## AuCu₅ in P6̄2m, no. 189, neutral Cu-site vacancy (V_Cu) (next to 2 Au and 10 Cu), supercell size: 36 atoms
HSEsol results
DOS within ~0.4 eV of EF: 0.232 states/eV per atom